Calculated properties

When In replacing Sn in Ba2SnO4 (I4/mmm, #139) (1 in 5) is calculated with PBE, the unit-cell edge length a is 4.244 Å, the c-axis lattice parameter is 13.45 Å, the average of the 6 shortest interatomic distances from the doping site is 2.185 Å and the change in average atomic volume is 0.996 %. When Al replacing Si (site 3 of 5) in SnSi5C6 (Cm, #8) (1 in 10) is calculated with PBEsol, the unit-cell edge length a is 16.62 Å, the unit cell dimension b is 3.148 Å, the c-axis lattice parameter is 5.205 Å, the average of the 4 shortest interatomic distances from the doping site is 1.996 Å and the change in average atomic volume is 1.160 %. When a neutral Te interstitial in Bi3SbTe6 (Cm) (30-atom cell, from the pure elements) is calculated with r²SCAN+D3(BJ), the E_form is 1.67 eV. We ran PBE+SOC on a (11-20)-oriented surface of TaNbC2 (P-6m2, #187) (3.7 Å film) and found that its D(E) averaged from about 0.2 eV below to about 0.2 eV above EF is 0.304 states/eV per atom.